DFT results

When the neutral strontium self-interstitial (Sr_i) in intermetallic SrYAl4 (space group F-43m) (24-atom cell, chemical potentials of the pure elements) is calculated with HSE (remark: doubtful: it includes the strain energy of another functional's geometry), the E_f is 5.67 eV.
We ran GGA-PBEsol on a neutral Te-on-S antisite (site 1 of 2) in Pb8S4Se3Te (space group P-1) (32-atom cell, from the pure elements) and found that its E_f is 0.60 eV.
When an indium dopant on a palladium site (In_Pd) (next to 4 Al and 8 Pd) in intermetallic TaPd6Al (space group P4/mmm) (substitution level 1/24) is calculated with rMS-RPBEl, the DOS near EF (about ±0.4 eV) is 0.446 states/eV per atom.
When a neutral W-on-Na antisite (site 2 of 3) in Na3LiWO5 (space group P-1) (40-atom cell) is calculated with HSE (remark: doubtful: differences from other cells or methods may come from unequal k-meshes, smearings or other settings), the largest local spin magnetic moment μ_spin is 1.192 μB.
We ran HSE on a gallium dopant on an indium site (Ga_In) (next to 3 As, 2 In and 1 Sb) in In3AsSb2 (space group P1) (substitution level 1/18) and found that its DOS near EF (about ±0.4 eV) is 0.291 states/eV per atom.
When a (100) slab of hafnium titanium chromium nitride (Hf2TiCrN4) (space group I-4m2) (thickness t = 6.6 Å) is calculated with r2SCAN+rVV10, the workfunction is 2.73 eV.
When the (010) surface of Nb2NiAs (space group P21/m) (7.2 Å film) is calculated with BEEF-vdW, the DOS near EF (about ±0.2 eV) is 0.935 states/eV per atom.
When a (001) slab of sodium praseodymium oxide (NaPrO2) (space group I4_1/amd) (thickness t = 5.4 Å) is calculated with GGA-PBEsol, the workfunction is 1.75 eV.
We ran PBEsol+DMFT on intermetallic Ti2VIr (space group Fm-3m) and found that its largest lasting magnetic moment of any d shell in the paramagnetic regime is 1.283 μB, its maximum short-time (τ = 0) d-shell moment is 2.236 μB and its quasiparticle mass enhancement is 2.015.
When cobalt nickel phosphide (Co16Ni2P9) (space group Cm) (close dopant pair) is calculated with PET-OMat-S (machine-learned potential) (remark: doubtful), the pair binding energy (negative = bound) is -0.174 eV.
We ran HSE on a neutral Co-on-Cu antisite in ScCoCuSn (space group F-43m) (32-atom cell) (remark: doubtful: the cells may differ in a second way, such as a distortion that only some of them made, so their differences needn't come from the stated change) and found that its DOS near EF (about ±0.4 eV) is 0.258 states/eV per atom.
We ran GGA-PBEsol on Al10AsP7Sb2 (space group Pm) and found that its average volume per atom is 17.6 Å³ per atom.